First-principles data

r2SCAN meta-GGA predicts that Y2MnCuC (space group P4/mmm) has a largest sphere-integrated spin magnetisation of 2.90 Bohr magnetons.
r2SCAN meta-GGA gives Sc2MnC3 (space group Pbam) a largest sphere-integrated spin magnetisation of 2.19 Bohr magnetons and a min E(other magnetic orders) − min E(altermagnetic orders) of -46 meV per magnetic atom.